1. gas-phase dissociative ionization e⁻ + Ta(NMe2)5 → Ta(NMe2)4⁺ + NMe2 + 2 e⁻: ωB97M-V//ωB97X-D3(BJ) (remark: not checked against measurements) thermodynamic energy threshold E_thr at 0 K 7.25 eV